DFT results

[r2SCAN ΔSCF on r2SCAN+rVV10 geometries] hydroxylated monoclinic HfO2(-111), with 2.3 terminal OH and 2.3 bridging OH per nm², surface Hf atom (bonded to 7 O; 1.8 Å below the adsorbate-free surface's top heavy atom) beside reacted tBuCOOH (split into C5H9O2 (on Hf) and H (on O)), coverage 0.76 per nm² (remark: its lab check passed, but had no case like this; other products may be lower; less sure for a transition metal in a compound): XPS chemical shift of Hf 4f7/2 from the substrate component = 0.17 eV, initial-state contribution to the substrate-referenced hafnium 4f7/2 binding-energy shift = 0.07 eV, relaxation contribution to the Hf 4f7/2 chemical shift with respect to the substrate peak = 0.10 eV